DFT results

formula; space group; case; method; remark; result
monoclinic HfO2(010) sandwiched between TiN(001) electrodes with an excess of 3.7 O atoms/nm²; -; "Ti atom (bonded to 2 O at 1.91 to 2.51 Å and 5 N at 2.11 to 2.40 Å; bonded to the added O; 0.3 Å outside the electrode's outer plane) at interstitial O (2.0 Å into the monoclinic HfO2(010) from the electrode's outer plane) in a stack"; r2SCAN ΔSCF; "atoms' shifts narrowly missed their lab check; one small model of the interface; includes a wider rearrangement of the stack"; Ti 2p core-level shift (CLS) referenced to the same atom in the defect-free cell 0.43 eV
anatase TiO2; I41/amd; vacancy of O next to interstitial H, charge +1, atom: Ti with 6 O at 1.91 to 2.02 Å, 4.3 Å from the defect; HSE06 ΔSCF on r2SCAN geometries; "such values missed their lab check, which had only other elements; the H fills the vacancy"; Ti 2p core-level shift relative to the perfect crystal 0.18 eV